## ordered Sn0.5Si0.5SSe in C2, monoclinic
DFT (PBEsol) results
remark: doubtful
average electron effective mass: 0.31 m₀

## NaC2O2 in C2/m
OFR2 results
average electron effective mass: 2.56 m₀

## Al6As5P in C222, orthorhombic
DFT (PBEsol) results
average electron effective mass: 0.30 m₀

## BeCdS4Zn2 in I-42m, tetragonal
DFT-LDA results
average electron effective mass: 0.21 m₀

## As3YZn3 in P6_3/mmc, hexagonal
r2SCAN meta-GGA results
average electron effective mass: 0.48 m₀

## Cs3Ta2BiO9 in P-3m1
DFT (PBEsol) results
average electron effective mass: 0.43 m₀

## AsBr5Cs2 in I4mm, tetragonal
r²SCAN+D3(BJ) results
average electron effective mass: 0.73 m₀

## ordered LiBaP0.5As0.5 in P-6m2, hexagonal
r²SCAN+D3(BJ) results
remark: doubtful
average electron effective mass: 0.41 m₀

## Rb4H2O2BrCl in Pm
optPBE-vdW results
average electron effective mass: 0.42 m₀

## ClI5In2KSc in P1, triclinic
DFT (PBEsol) results
remark: doubtful
average electron effective mass: 2.74 m₀

## AgBa2Sb in R3m, rhombohedral
DFT (PBEsol) results
average electron effective mass: 0.39 m₀

## Cl2SSr2 in P-3m1, trigonal
vdW-DF3-opt2 results
average electron effective mass: 0.58 m₀

## ordered Mo0.5W0.5S3 in P4cc, tetragonal
DFT-LDA results
average electron effective mass: 0.38 m₀

## AlAsSZn in R3m, rhombohedral
r²SCAN+D3(BJ) results
average electron effective mass: 0.20 m₀

## Pb7Se5Te2 in R-3m
r²SCAN+rVV10 results
average electron effective mass: 0.19 m₀

## CaCl4Na2 in C2/m, monoclinic
r²SCAN+D3(BJ) results
average electron effective mass: 0.98 m₀

## Sr3Ca2Bi2O2 in P-4m2
mBEEF results
average electron effective mass: 0.21 m₀

## In2O5SeSr3 in P4/mmm, tetragonal
mTASK results
average electron effective mass: 0.25 m₀

## SrZnSb in C2/m
DFT-LDA results
average electron effective mass: 0.32 m₀

## Se4Tl2Zn in P-42m, tetragonal
mBJ results
average electron effective mass: 0.13 m₀

## NbOFBr2 in C2
r²SCAN+D3(BJ) results
remark: doubtful
average electron effective mass: 5.84 m₀

## TlHgRhI6 in P312
DFT (PBEsol) results
average electron effective mass: 0.46 m₀

## I3Li2Tl in P-4m2, tetragonal
SCAN results
average electron effective mass: 0.48 m₀

## LuNbS4 in P2/c, monoclinic
optB88-vdW results
average electron effective mass: 1.15 m₀